Within DFT-PBEsol, Ni6PtFe (P4/mmm) (ε_biax = +4.5% in the (001) plane, all other strains zero) is found to have an average nearest-neighbour interatomic distance of 2.536 Å, a smallest first-neighbour distance of platinum of 2.613 Å and a d_max from Pt to its first coordination shell of 2.623 Å.
Within PBE+D3(BJ), CdI2-type hafnium(IV) selenide (+2.4% shear, axes [11-20] and [0001]) is found to have an average nearest-neighbour interatomic distance of 2.667 Å, a smallest first-neighbour distance of selenium of 2.667 Å and a d_max from Se to its first coordination shell of 2.671 Å.
Within DFT (r2SCAN), Hf2ZnMgO6 (R3) (ε_biax = -2.4% in the (0001) plane, all other strains zero) is found to have an average nearest-neighbour interatomic distance of 1.996 Å, a smallest first-neighbour distance of zinc of 2.016 Å and a d_max from Zn to its first coordination shell of 2.228 Å.
carbon (R-3m) (ε_biax = -3% in the (0001) plane, all other strains zero) was studied in rev-vdW-DF2, where its average nearest-neighbour interatomic distance equals 1.381 Å, its smallest first-neighbour distance of carbon equals 1.381 Å and its d_max from C to its first coordination shell equals 1.381 Å.
ordered In1.5Al0.5O3 (R3) (+1.8% shear, axes [1-100] and [0001]) was studied in DFT-PBE, where its average nearest-neighbour interatomic distance equals 2.014 Å, its smallest first-neighbour distance of indium equals 2.124 Å and its d_max from In to its first coordination shell equals 2.337 Å.
manganese monoxide (I-4m2) (ε_biax = +1.5% in the (001) plane, all other strains zero) was studied in DFT (LDA), where its average nearest-neighbour interatomic distance equals 1.967 Å, its smallest first-neighbour distance of oxygen equals 1.967 Å and its d_max from O to its first coordination shell equals 1.967 Å.
Within DFT (r2SCAN), sodium niobium oxide (R3m) (remark: doubtful) is found to have an average nearest-neighbour interatomic distance of 2.016 Å.
ordered Na0.25Rb0.75H (Pmmm) (+1% [010] uniaxial strain, lateral dimensions fixed) was studied in DFT-PBE, where its average nearest-neighbour interatomic distance equals 2.791 Å, its smallest first-neighbour distance of rubidium equals 2.806 Å and its d_max from Rb to its first coordination shell equals 3.093 Å.
ordered Hf0.5Ti0.5W2 (F-43m) (+4.5% shear, axes [001] and [110]) was studied in DFT-PBE, where its average nearest-neighbour interatomic distance equals 2.782 Å, its smallest first-neighbour distance of tungsten equals 2.625 Å and its d_max from W to its first coordination shell equals 2.713 Å.
Within DFT-PBE, divanadium hydride (I4_1/amd) (ε_biax = +2% in the (100) plane, all other strains zero) is found to have an average nearest-neighbour interatomic distance of 1.835 Å, a smallest first-neighbour distance of hydrogen of 1.834 Å and a d_max from H to its first coordination shell of 1.835 Å.
Within DFT-PBEsol, Ga2AsCl (Pmn2_1) (+2.25% shear, axes [001] and [010]) is found to have an average nearest-neighbour interatomic distance of 2.422 Å, a smallest first-neighbour distance of gallium of 2.362 Å and a d_max from Ga to its first coordination shell of 2.854 Å.
Sn2CuAg5 (Pm) (+1% [001] uniaxial strain, lateral dimensions fixed) was studied in DFT-PBEsol, where its average nearest-neighbour interatomic distance equals 2.855 Å, its smallest first-neighbour distance of silver equals 2.817 Å and its d_max from Ag to its first coordination shell equals 3.049 Å.
Within DFT-PBEsol, InGa2P3 (I-4m2) (+4.5% shear strain between [100] and [001]) is found to have an average nearest-neighbour interatomic distance of 2.379 Å, a smallest first-neighbour distance of gallium of 2.348 Å and a d_max from Ga to its first coordination shell of 2.397 Å.
AgNi2MgGe2 (Pmn2_1) (+3.38% shear, axes [100] and [010]) was studied in DFT-PBE, where its average nearest-neighbour interatomic distance equals 2.510 Å, its smallest first-neighbour distance of silver equals 2.746 Å and its d_max from Ag to its first coordination shell equals 3.527 Å.
Within DFT (r2SCAN), ordered Si0.125Ge0.875 (Cm) (ε_biax = +2% in the (010) plane, all other strains zero) is found to have an average nearest-neighbour interatomic distance of 2.458 Å, a smallest first-neighbour distance of germanium of 2.440 Å and a d_max from Ge to its first coordination shell of 2.515 Å.
A two-dimensional (2D) nanosheet of TaMoSe4 (same cell size and shape as HfTaSe4) was studied in DFT-PBE, where its average nearest-neighbour interatomic distance equals 2.614 Å, its height difference Δz between the highest and lowest atoms equals 3.170 Å and its mean distance between the molybdenum site and the 6 closest atoms equals 2.610 Å.